Calculated properties

formula & system & functional & remark & passivation reaction energy (negative if exothermic) exchanging atoms with orthorhombic S8 and N2 molecules (Fermi level at mid-gap of GaN) [eV] \\
\hline
N dangling bond backed by three Ga, with the N replaced by S, near the HfO2/GaN(0001) interface & at a depth of 1.2 Å in GaN, measured from interface 2 between its N face (000-1) and HfO2 & hybrid DFT (HSE06) & one site in one model; not checked against measurements & -1.04 \\